Simulation summary

## orthorhombic Hg1 Mg2 S3 in Fdd2
r2SCAN results
atomic volume: 24 Å3/atom

## rhombohedral V2(SO4)3
r2SCAN+U results
ρ: 2.94 g/cm^3
E_compound − E_competing phases: -73 meV atom⁻¹

## Zr5In3 in P63/mcm
Meep, on r2SCAN results
contrast for dense lines and spaces on the mask: 96.5 %
mask's best-focus shift between two pitches: 5.5 nm

## LuTa3O9 in P21/m, (102) surface
r2SCAN+rVV10 results
E_surf: 1.3 J m⁻²

## orthorhombic K1 O5 Sr2 Ta1 in Immm
an independent-particle absorption spectrum (r2SCAN, shifted to HSE06's gap) results
independent-particle birefringence Δn in the long-wavelength limit: 0.064
polarization anisotropy of the absorption onset: 0.10 eV
zero-frequency IPA refractive index n(0): 1.88
high-frequency dielectric constant ε∞ in the independent-particle approximation: 3.52
α at λ = 589 nm: 0.00 per μm
birefringence at 589 nm (if below the direct band gap): 0.068

## rhombohedral In2 Mg1 N2 in R-3m
Boltzmann equation in r2SCAN results
coherence fraction κC/(κP + κC) at 300 K from r2SCAN BTE calculations: 1.70 %
highest-to-lowest directional ratio of lattice thermal conductivity κl at 300 K obtained by solving the BTE with r2SCAN force constants: 1.07
worst-direction phonon thermal conductivity kph at 300 K (Boltzmann transport, r2SCAN): 9.24 W/(m·K)
mean fractional phonon linewidth at T = 300 K from r²SCAN Boltzmann transport calculations: 2.78 %
average κL at 300 K (BTE, r2SCAN): 9.66 W/(m·K)

## tetragonal Al4 Co1 Cu3 in P4/mmm, (110) surface
r2SCAN results
electron work function: 4.7 eV

## rutile SnO2 in P4_2/mnm
r2SCAN+rVV10 results
remark: or more
vertical energy gap from the conduction band edge to the next band up: 5.00 eV

## tetragonal Ag2 Cd1 Si1 Te4 in I-4
DD-RSH-CAM with spin-orbit coupling results
computed difference between the lowest direct and fundamental band gaps (E_dir − Eg) in DD-RSH-CAM: 0.00 eV

## Co3Ni13 in Amm2
r2SCAN results
shear modulus: 86 GPa
Young modulus: 229 GPa

## tetragonal Ge1 Li2 Sr1 Te4 in I-42m
HSE06 results
computed minimum direct band gap: 0.81 eV
computed Eg^SOC: 0.81 eV

## tetragonal In1 Mo1 Zr2 in P4/mmm
r2SCAN results
shear modulus: 48 GPa
Young modulus: 127 GPa

## trigonal In1 Te8 Zr4 in P-3m1, spin-orbit: if heavy
Ziman's formula (on r2SCAN's electron-phonon coupling, with PBEsol's spin-orbit correction) results
phonon-limited TCR at 300 K (r2SCAN, including any SOC correction): 0.345 % per K

## antiperovskite Sr3PbO
r2SCAN results
shear modulus: 39 GPa
Young modulus: 91 GPa

## hexagonal Ge2Sb2Te5 in P-3m1
r2SCAN+rVV10, from the Fermi surface results
average plasma frequency: 0.67 eV

## rhombohedral In2 O6 Sn1 Zn1 in R3
Boltzmann equation in the hybrid HSE06 results
κC/(κP + κC) at 300 K (phonon BTE, HSE06): 5.16 %
HSE06 Boltzmann-transport lattice thermal conductivity anisotropy (highest/lowest direction) at 300 K: 1.09
HSE06 lattice thermal conductivity along the least conductive direction at 300 K: 5.94 W/(m·K)
average phonon linewidth-to-frequency ratio at 300 K from the Boltzmann transport equation with HSE06: 2.22 %
average κL at 300 K (HSE06, BTE): 6.31 W/(m·K)